First-principles data

PdNi (P3m1), (11-20) surface plane, film thickness 4.0 Å by PBEsol+DMFT => largest lasting moment of a d shell in the paramagnet 0.841 μB, largest instantaneous moment of a d shell 1.059 μB, mass enhancement of the quasiparticles 3.706
RhCo3Al4 (P4/mmm), Al_Rh^{0} defect, 32 atoms per supercell by PBEsol+DMFT => largest lasting moment of a d shell in the paramagnet 0.224 μB, largest instantaneous moment of a d shell 1.327 μB
Y2Ni4AuAs3 (P-4m2) by PBEsol+DMFT => largest lasting moment of a d shell in the paramagnet 0.067 μB, largest instantaneous moment of a d shell 0.991 μB
V2MoGe6 (C222), (001) surface plane, film thickness 6.6 Å by PBEsol+DMFT => largest lasting moment of a d shell in the paramagnet 1.548 μB, largest instantaneous moment of a d shell 2.413 μB, mass enhancement of the quasiparticles 2.160